crystal; space group; functional; theoretical band gap with spin-orbit coupling [eV]
TiTaCuAu; P4mm; r2SCAN; 0.00